We ran a mean-field microkinetic model on rev-vdW-DF2 (worse than guessing on published processes) on thermal ALD of Ir on Ir(111) from Ir(EtCp)(cod), then NH3 (doses: 10 Pa for 2 s then 100 Pa for 10 s, with 5 s purges, cod: 1,5-cyclooctadiene) (remark: this model missed its lab check; the model has no sink for the precursor's carbon, so any that stays limits growth; no sign that the precursor is stable; rests on which adsorbates are assumed to crowd each other; the precursor may go on decomposing, so the real window may end far lower; the film may be impure) and found that its highest temperature of the ALD window (scanned from 50 to 400 °C) is 400 °C. We ran a mean-field microkinetic model on r2SCAN+rVV10//rev-vdW-DF2 (worse than guessing on published processes) on thermal Rh ALD (substrate: Rh(111), pulse order: Rh(C2H4)2(acac), CH3CH2I, H2) (doses: 10 Pa for 2 s then 100 Pa for 10 s then 100 Pa for 10 s, with 5 s purges, acac: acetylacetonate) (remark: this model missed its lab check; the model has no sink for the precursor's carbon, so any that stays limits growth; no sign that the precursor is stable; the slab's lower magnetic state isn't used) and found that its highest temperature of the ALD window (scanned from 50 to 400 °C) is 400 °C. When Ru thermal ALD process CpRu(CO)2Et/(CH3)2NNH2 on Ru(0001) (doses: 10 Pa for 2 s then 100 Pa for 10 s, with 5 s purges) is calculated with a mean-field microkinetic model on RPBE//rev-vdW-DF2 (worse than guessing on published processes) (remark: this model missed its lab check; the model has no sink for the precursor's carbon, so any that stays limits growth; no sign that the precursor is stable), the highest temperature of the ALD window (scanned from 50 to 400 °C) is 400 °C. When thermal ALD of Mo on Mo(321) from Mo(CH2CHCH2)Cp(CO)2, then O2, then H2 (doses: 10 Pa for 2 s then 100 Pa for 10 s then 100 Pa for 10 s, with 5 s purges) is calculated with a mean-field microkinetic model on RPBE//rev-vdW-DF2 (worse than guessing on published processes) (remark: this model missed its lab check; every site acts as a step edge in the model; the precursor already loosens a ligand as it lands; the model has no sink for the precursor's carbon, so any that stays limits growth; no sign that the precursor is stable; temperatures at which the model couldn't be solved count as giving no growth; saturation is unsure, as dense layers rebuild the surface; near this end, the outcome rests on a by-product's vapour pressure, which is very unsure; near this end, etching may be this functional's error), the highest temperature of the ALD window (scanned from 50 to 400 °C) is 325 °C. When thermal ALD of RuSi on Ru/Si-terminated CsCl-type RuSi(110) from Ru(C6H6)(chd), then SiCl4, then H2 (doses: 10 Pa for 2 s then 100 Pa for 10 s then 100 Pa for 10 s, with 5 s purges, chd: 1,3-cyclohexadiene) is calculated with a mean-field microkinetic model on optB88-vdW//rev-vdW-DF2 (worse than guessing on published processes) (remark: this model missed its lab check; growth from the precursor alone may be false; the model has no sink for the precursor's carbon, so any that stays limits growth; no sign that the precursor is stable; some by-products' volatility is assumed), the highest temperature of the ALD window (scanned from 50 to 400 °C) is 375 °C.